Calculated properties

formula & system & theory & remark & result \\
\hline
α-cristobalite SiO$_{2}$(101) surface with a single-silanol density of 4.9 nm⁻² & reaction O-V(NMe2)3* → O-V(NMe2)(NMeCH2)* + HNMe2 (hydrogen transfer between ligands; following O-H* + V(NMe2)4 → O-V(NMe2)3* + HNMe2; the grafted V is bonded to one O of the surface), surface supercell of 1.63 nm² & r2SCAN+rVV10 & not checked against measurements; the reference surface isn't in its lowest form & barrier height with respect to the start of the path 1.66 eV; reverse barrier from the adsorbed products 0.93 eV; effective energy barrier including the desorption step (largest climb from any state to any later state) 1.69 eV \\
β-Si$_{3}$N$_{4}$(0001) surface with 6.0 NH$_{2}$/nm² and 6.0 NH/nm² & reaction N-H* + VCl4 → N-VCl3* + HCl (first ligand exchange), surface supercell of 1.50 nm² & r2SCAN+rVV10 & this method missed its lab check on barriers; a lower path may exist & barrier height referenced to the adsorbed state 1.02 eV; ΔE$_{TS}$ with reactants at infinite separation as reference 0.01 eV; effective energy barrier including the desorption step (largest climb from any state to any later state) 1.02 eV \\
F/Ge(100)-(2×1) with F-Ge-Ge-F dimers & etch step (*Ge)2(*GeF)GeF + H2O(g) → (*Ge)2(*GeF)Ge(OH) + HF(g) (H2O replacing F), in-plane cell area of 1.28 nm² & RPBE//r2SCAN+rVV10 & r2SCAN+rVV10 missed its lab check on barriers & E$_{act}$ (adsorbed reactants → TS) 0.71 eV; saddle-point energy relative to the separated-reactant asymptote 0.53 eV; reverse barrier from the adsorbed products 0.42 eV; overall E$_{a}$ (max. rise from any state to a later one, incl. desorption) 0.71 eV \\